At the DFT-r2SCAN level, the (201) surface of W3B2 (space group P4/mbm) (ending in B over W) shows a direction-averaged surface stress (tensile positive) of 4.3 N/m.

At the DFT-r2SCAN level, a (111) slab of cubic antiperovskite copper palladium nitride (terminated by a half layer of N, with PdCu3 beneath) shows a direction-averaged surface stress (tensile positive) of 1.4 N/m.

At the DFT-r2SCAN level, a (110) slab of YGa (space group Cmcm) (Y-terminated, with Ga beneath) shows a direction-averaged surface stress (tensile positive) of -0.1 N/m.

According to DFT-r2SCAN, a (0001) slab of SrCuAs (space group P63/mmc) (terminated by a half layer of Sr, with CuAs beneath) (remark: The ionisation energy lies outside the usual range, so it may be wrong) has a direction-averaged surface stress (tensile positive) of 0.4 N/m.

According to r²SCAN+rVV10, a (10-14) slab of RbGdSe2 (space group R-3m) (Se-terminated, with RbGd beneath) has a direction-averaged surface stress (tensile positive) of 0.5 N/m.

According to DFT-r2SCAN, the (001) surface of NbNi4P16 (space group C2/c) (ending in half a plane of Nb over P) has a direction-averaged surface stress (tensile positive) of 1.1 N/m.

According to DFT-r2SCAN, a (001) slab of HoPtAl (space group Pnma) (Ho-terminated, with Pt beneath) has a direction-averaged surface stress (tensile positive) of 2.0 N/m.

At the DFT-r2SCAN level, a (110) slab of Pt2B (space group Pnnm) (Pt-terminated, with Pt and 2 B beneath) shows a direction-averaged surface stress (tensile positive) of 2.6 N/m.

At the DFT-r2SCAN level, the (001) surface of La3CS2 (space group Fddd) (ending in half a plane of La2S2 over S, C, 2 La, 2 La, C, S and La2S2) shows a direction-averaged surface stress (tensile positive) of 0.5 N/m.

According to DFT-r2SCAN, a (10-10) slab of D019 Ni3Sn (NiSn-terminated, with 2 Ni beneath) has a direction-averaged surface stress (tensile positive) of 2.8 N/m.

At the DFT-r2SCAN level, the (101) surface of ZrCrSi (space group Pnma) (ending in ZrSi over Zr) shows a direction-averaged surface stress (tensile positive) of 0.5 N/m.

According to DFT-r2SCAN, a (110) slab of MgRu2O6 (space group P42/mnm) (terminated by 2 O, with O beneath) has a direction-averaged surface stress (tensile positive) of 0.6 N/m.